DFT results

Within DFT-PBEsol, the band of the Si-O stretch of O bonded to Hf and Si (mixed with the Hf-O stretch of O bonded to Hf and Si; one mode per cell) at the reacting site before the step Hf-O-H* + GaMe3 → Hf-O-GaMe2* + CH4 (earlier: HfCl4 binds at O-H and loses Cl as HCl, then H2O replaces the grafted group's Cl with OH, releasing HCl (three times)) on α-cristobalite SiO2(101) with 4.9 single silanols per nm² (1.6 nm² cell) is found to have an average bond length for the stretching mode of 1.619 Å. The band of the C-C stretch of CH3 bonded to C (2 modes per cell) at the reacting site after the step ZnEt* → Zn* + Et* (earlier: ZnEt2 dissociates at its bond to Et) on pristine Ir(111) (A$_{cell}$ = 1.0 nm²) was studied in r2SCAN+rVV10 (remark: the product may have lower forms), where its average bond length for the stretching mode equals 1.514 Å. The band of the symmetric C-H stretch of CH3 bonded to Zn (one mode per cell) at the reacting site after the step Zn(CH3)2(g) + H* → ZnCH3* + CH4(g) (at a surface P atom; with one H on each dimer) on H-capped In$_{0.5}$Ga$_{0.5}$P(001)-(2×2) (A$_{cell}$ = 1.3 nm²) was studied in DFT-PBEsol (remark: the product may have lower forms), where its average bond length for the stretching mode equals 1.102 Å. The band of the Ti-Cl stretch of Cl bonded to Mo and Ti (one mode per cell) at the reacting site after the step TiCl2* → TiCl* + Cl* (earlier: TiCl4 dissociates at its bond to Cl, then the fragment gives Cl to the face) on pristine Mo(110) (A$_{cell}$ = 1.1 nm²) was studied in DFT-PBEsol (remark: the product may have lower forms), where its average bond length for the stretching mode equals 2.315 Å. The band of the O-H stretch of OH bonded to Ga and In (one mode per cell) at the reacting site before the step O-H* + Si2Cl6 → O-Si(SiCl3)Cl2* + HCl (SiCl3 = trichlorosilyl) on amorphous InGaZnO$_{4}$ surface model (OH coverage = 6.9 nm⁻²) (A$_{cell}$ = 1.2 nm²) was studied in DFT-PBEsol (remark: one small patch, and a learned potential made the glass), where its average bond length for the stretching mode equals 0.975 Å. Within r2SCAN+rVV10, the band of the Al-O stretch of OH bonded to two Al and Mo (mixed with the bend of OH bonded to two Al and Mo; antisymmetric Mo-O stretch of O bonded to two Al and Mo; one mode per cell) at the reacting site before the step O-H* + (O)2MoF4* → (O)3MoF3* + HF (earlier: MoF6 binds at O-H and loses F as HF, then the grafted group loses F as HF to another O-H) on hydroxylated α-Al2O3(0001), with 15.3 bridging OH per nm² (1.4 nm² cell) is found to have an average bond length for the stretching mode of 1.836 Å and a longitudinal interatomic force constant (Cartesian IFC) of the bond of 9.4 eV/Å². The band of the symmetric Ru-N stretch of N bonded to two C and two Ru (mixed with the motion of the slab's own bonds; one mode per cell) at the reacting site before the step NMe2* → MeN=CH2* + H* (earlier: NMe2 is adsorbed alone) on pristine Ru(0001) (A$_{cell}$ = 1.0 nm²) was studied in rev-vdW-DF2, where its average bond length for the stretching mode equals 2.142 Å. The band of the Hf-O stretch of O bonded to Hf and Si (mixed with the motion of the slab's own bonds; one mode per cell) at the reacting site after the step O-H* + Hf(NMe2)4 → O-Hf(NMe2)3* + HNMe2 on Si$_{0.5}$Ge$_{0.5}$(100) with OH on the Si atom and H on the Ge atom of every dimer, alternating sides along the row (A$_{cell}$ = 1.2 nm²) was studied in r2SCAN+rVV10 (remark: one random arrangement of the alloy; the product may have lower forms), where its average bond length for the stretching mode equals 1.983 Å, its longitudinal interatomic force constant (Cartesian IFC) of the bond equals 16.8 eV/Å² and its relative weight of the specified vibration in the band equals 59 %. The band of the Si-N stretch of N bonded to three Al and Si (mixed with the symmetric Al-N stretch of N bonded to three Al and Si; skeletal bend at Al bonded to four N; one mode per cell) at the reacting site after the step SiMe3(NMe2) → SiMe3* + NMe2* on adsorbate-free AlN(10$\bar{1}$0) (A$_{cell}$ = 0.9 nm²) was studied in rev-vdW-DF2 (remark: the product may have lower forms), where its average bond length for the stretching mode equals 1.790 Å. The band of the antisymmetric N-C stretch of CH3 bonded to N (one mode per cell) at the reacting site after the step N-Hf(NH2)(NMe2)2* + NH3 → N-Hf(NH2)2(NMe2)* + HNMe2 (earlier: Hf(NMe2)4 binds at N-H and loses NMe2 as HNMe2, then NH3 replaces the grafted group's NMe2 with NH2, releasing HNMe2) on NH$_{2}$/NH-terminated β-Si$_{3}$N$_{4}$(0001) (6.0 NH$_{2}$ nm⁻², 6.0 NH nm⁻²) (A$_{cell}$ = 1.5 nm²) was studied in DFT-PBEsol (remark: another conformer than in r2SCAN+rVV10; the product may have lower forms), where its average bond length for the stretching mode equals 1.442 Å. The band of the symmetric C-H stretch of CH3 bonded to Si (3 modes per cell) at the reacting site after the step SiMe3(NMe2) → SiMe3* + NMe2* on bare (010) surface of β-Ga$_{2}$O$_{3}$ (A$_{cell}$ = 1.4 nm²) was studied in rev-vdW-DF2 (remark: the product may have lower forms), where its average bond length for the stretching mode equals 1.105 Å. The band of the symmetric C-H stretch of CH3 bonded to N (2 modes per cell) at the reacting site after the step SiMe3(NMe2) → SiMe3* + NMe2* on bare GaN(10-10) (1.0 nm² cell) was studied in rev-vdW-DF2 (remark: the product may have lower forms), where its average bond length for the stretching mode equals 1.110 Å. The band of the Co-S stretch of S bonded to C and three Co (mixed with the motion of the slab's own bonds; the lower in wavenumber of 2 such; one mode per cell) at the reacting site after the step EtSH → SEt* + H* (EtSH dissociates at a bond to H) on pristine Co(0001) (A$_{cell}$ = 0.8 nm²) was studied in r2SCAN+rVV10 (remark: the product may have lower forms), where its average bond length for the stretching mode equals 2.189 Å, its longitudinal interatomic force constant (Cartesian IFC) of the bond equals 6.6 eV/Å² and its relative weight of the specified vibration in the band equals 66 %. Within r2SCAN+rVV10, the band of the symmetric C-H stretch of CH3 bonded to N (6 modes per cell) at the reacting site after the step O-H* + Hf(NMe2)4 → O-Hf(NMe2)3* + HNMe2 on OH-terminated 4H-SiC(0001) (one OH per surface Si atom) (A$_{cell}$ = 1.0 nm²) (remark: an idealized termination; the product may have lower forms) is found to have an average bond length for the stretching mode of 1.102 Å and a longitudinal interatomic force constant (Cartesian IFC) of the bond of 27.2 eV/Å². The band of the Si-Si stretch of SiH bonded to two Cl and Si (mixed with the symmetric Si-Cl stretch of Cl bonded to Si; motion of the slab's own bonds; one mode per cell) at the reacting site after the step SiH2Cl2(g) → SiHCl2* + H* (at an adatom and the nearest rest atom (bare Si and bare Si)) on clean Si(111)-2×2 with adatoms (1.5 nm² cell) was studied in rev-vdW-DF2 (remark: the product may have lower forms), where its average bond length for the stretching mode equals 2.351 Å. The band of the symmetric C-H stretch of CH3 bonded to Si (3 modes per cell) at the reacting site after the step SiMe3(NMe2) → SiMe3* + NMe2* on bare GaAs(110) (1.4 nm² cell) was studied in r2SCAN+rVV10 (remark: the product may have lower forms), where its average bond length for the stretching mode equals 1.095 Å and its longitudinal interatomic force constant (Cartesian IFC) of the bond equals 29.8 eV/Å². Within r2SCAN+rVV10, the band of the Ge-H stretch of GeH bonded to three Ge (one mode per cell) beside the reacting site before the step SiH2Cl2(g) → SiHCl2* + H* (at two bonded surface atoms (bare Ge and bare Ge)) on otherwise H-passivated (110) surface of Ge (A$_{cell}$ = 1.4 nm²) is found to have an average bond length for the stretching mode of 1.550 Å and a longitudinal interatomic force constant (Cartesian IFC) of the bond of 14.3 eV/Å². Within r2SCAN+rVV10, the band of the symmetric Rh-C stretch of C bonded to O and three Rh (mixed with the skeletal bend at Rh bonded to C and 9 Rh; motion of the slab's own bonds; one mode per cell) at the reacting site after the step CoCp(CO)2 → Co(C5H5)(CO)* + CO* on pristine Rh(111) (A$_{cell}$ = 1.0 nm²) (remark: the product may have lower forms) is found to have an average bond length for the stretching mode of 2.061 Å, a longitudinal interatomic force constant (Cartesian IFC) of the bond of 3.0 eV/Å² and a relative weight of the specified vibration in the band of 38 %. The band of the Si-H stretch of SiH2 bonded to C and Si (2 modes per cell) at the reacting site after the step SiH3CH3(g) → SiH2CH3* + H* (at the two atoms of one dimer (bare Si and bare Si)) on clean (001) surface of Si$_{0.25}$Ge$_{0.75}$, 2×1-reconstructed (A$_{cell}$ = 2.5 nm²) was studied in r2SCAN+rVV10 (remark: the product may have lower forms), where its average bond length for the stretching mode equals 1.489 Å and its longitudinal interatomic force constant (Cartesian IFC) of the bond equals 16.1 eV/Å². Within rev-vdW-DF2, the band of the symmetric Ti-O stretch of O bonded to three Ti (the lower in wavenumber of 2 such; 11 modes per cell) on TiN(111), with a full layer of O in the places of the next N (A$_{cell}$ = 0.9 nm²) (remark: an idealized termination) is found to have an average bond length for the stretching mode of 1.963 Å. Within r2SCAN+rVV10, the band of the Mo-O stretch of O bonded to Mo (one mode per cell) at the reacting site after the step MoF6 → MoF5* + F* on ($\bar{1}$11)-oriented monoclinic HfO$_{2}$ with a bare surface (A$_{cell}$ = 1.3 nm²) (remark: other bonds also changed, which the equation doesn't show; the product may have lower forms) is found to have an average bond length for the stretching mode of 1.653 Å and a longitudinal interatomic force constant (Cartesian IFC) of the bond of 54.3 eV/Å². Within rev-vdW-DF2, the band of the antisymmetric C-H stretch of CH3 bonded to N (the lower in wavenumber of 2 such; 6 modes per cell) at the reacting site after the step C-H* + Hf(NMe2)4 → C-Hf(NMe2)3* + HNMe2 on diamond(111), with one H on each top C atom (0.9 nm² cell) (remark: the product may have lower forms) is found to have an average bond length for the stretching mode of 1.111 Å.